Simulation summary

Compound	Case	Method	Remark	Result
*CHNH2 → *CHNH + *H on NbSi2(10-12) (Si-terminated)	-	harmonic transition-state theory on RPBE//rev-vdW-DF2	the surface itself rearranges	log10 of the forward rate constant in s⁻¹ (200 °C) 4.3; log10 of the forward rate constant in s⁻¹ (300 °C) 5.9; log10 of the forward rate constant in s⁻¹ (400 °C) 7.0; log10 of the backward rate constant in s⁻¹ (300 °C, per site at unit coverages) 2.0
aqueous oxidation of the Si-P bond of SiH2(OH)-PH2 (a cluster model of phosphorus-doped silicon) by HO2⁻	3 further explicit waters, etchant at 1 mol/L, multistep oxidation	ωB97M-V/C-PCM//B3LYP-D4	this method missed its lab check; the change with temperature is unreliable	log10 of the Eyring rate per bond in s⁻¹ (80 °C, 1 mol/L of etchant) 6.0
the reaction Ru(dmpd)* → Ru* + dmpd* on Ru(10-15)	dmpd: 2,4-dimethylpentadienyl	optB88-vdW//rev-vdW-DF2	this method puts whole depositions too far uphill	reaction energy (each species adsorbed separately) -0.23 eV
wurtzite AlN with La on 33.3% of the cation sites	(0001) film at +1% biaxial strain, one quasi-random Al32La16N48 cell	DFT (PBEsol)	not checked against measurements	static permittivity perpendicular to c (at fixed strain) 16.87; static permittivity along c (at fixed strain) 19.06